| Compound | Symmetry | System | Method | Remark | Hf-rich equilibrium activation enthalpy of diffusion via V_Hf, with its most stable site as the zero of energy [eV] | Activation energy for N-vacancy-mediated diffusion at equilibrium under Hf-rich conditions, referenced to the most stable site [eV] | Activation energy for Hf-vacancy-mediated diffusion at equilibrium under N-rich conditions, referenced to the most stable site [eV] | N-rich equilibrium activation enthalpy of diffusion via V_N, with its most stable site as the zero of energy [eV] |
|---|---|---|---|---|---|---|---|---|
| cubic HfN (hafnium nitride) | Fm-3m | Si impurity, chemical-potential range limited by precipitation of the pure elements or by vacancies forming spontaneously, without other compounds as competing phases | PBEsol on r2SCAN geometries | the same calculation in r2SCAN missed its lab check | 7.64 | 3.40 | 4.14 | 7.48 |